Computed values

- tetragonal U2Ir2Tl (#127): PET-OMat-S (machine-learned potential) C44 46.12 GPa, highest Γ-point phonon frequency of the simulation cell 144.5 cm⁻¹, VRH Poisson's ratio 0.364, aggregate compressional wave velocity VP 3.381 km/s, vt (polycrystal) 1.561 km/s, Debye temperature from elastic constants 189.4 K
- tetragonal Cd5Hg3Te8 (#81): Stillinger-Weber (force field) C44 21.16 GPa, VRH Poisson's ratio 0.317
- tetragonal La4Al2O (#139): SevenNet-0 (machine-learned potential) C44 4.95 GPa, VRH Poisson's ratio 0.397, aggregate compressional wave velocity VP 3.782 km/s, vt (polycrystal) 1.562 km/s, Debye temperature from elastic constants 171.5 K
- tetragonal CaZrV2O8 (#119): GGA-PBEsol C44 45.08 GPa, VRH Poisson's ratio 0.334, aggregate compressional wave velocity VP 7.343 km/s, vt (polycrystal) 3.670 km/s, Debye temperature from elastic constants 528.5 K